Task: estimate the GGA-PBEsol result for orthorhombic Lu2Rh5B4 (lutetium rhodium boride) (Fmmm, no. 69).
Answer: electronic density of states near the Fermi level (within about 0.4 eV) 0.311 states/eV per atom

Q: What does SevenNet-l3i5 (machine-learned potential) give for trigonal In2CN2O2 (P-3m1, no. 164)?
A: The formation energy per atom is -0.7 eV atom⁻¹.

Task: estimate the r²SCAN-L result for cubic ReSTe (F-43m, no. 216) ((111) in-plane biaxial strain of +1%) (remark: doubtful: the gap is so narrow that the bands may be crossed or inverted).
Answer: theoretical lowest direct bandgap 0.599 eV

Task: estimate the RPA@r²SCAN result for monoclinic Al2B2PAs3 (Cm, no. 8).
Answer: formation energy per atom -0.2 eV atom⁻¹

Q: What does vdW-DF-C09 give for NbPbAs (P4/nmm)?
A: The formation energy per atom is 0.2 eV atom⁻¹.

Task: estimate the SCAN result for trigonal CsAlAsH (P3m1, no. 156) ((0001) in-plane biaxial strain of +2.4%).
Answer: volume 25 Å³/atom

Task: estimate the MACE-MPA-0 (machine-learned potential) result for orthorhombic Ba2SnP2 (barium tin phosphide) (Immm, no. 71).
Answer: volume 29 Å³/atom

Task: estimate the BEEF-vdW result for tetragonal Co-Pt compound Co3Pt5 (P4/mmm, no. 123).
Answer: formation energy per atom -0.1 eV atom⁻¹

Q: What does BLYP give for trigonal Ru-Cu compound RuCu2 (P-3m1, no. 164)?
A: The electronic density of states near the Fermi level (within about 0.2 eV) is 0.918 states/eV per atom and the average vF is 4.111 10⁵ m/s.

Task: estimate the r²SCAN+rVV10 result for Ag3Ge (P63/mmc) (remark: doubtful: it includes the strain energy of another functional's geometry).
Answer: formation energy per atom 0.1 eV atom⁻¹

Task: estimate the GGA-PBEsol result for cubic ordered RbCd0.5Zn0.5F3 (Fm-3m, no. 225).
Answer: softest optical mode frequency at q = 0 (negative if unstable) 58.33 cm^-1

Q: What does TM give for tetragonal Pt-Ni-Cu compound Pt4NiCu5 (P4/mmm, no. 123) ((001) in-plane biaxial strain of +1%) (remark: doubtful)?
A: The electronic density of states near the Fermi level (within about 0.2 eV) is 1.001 states/eV per atom, the spin polarization P close to the Fermi level is -23.89 % and the maximum local spin moment is 0.332 Bohr magnetons.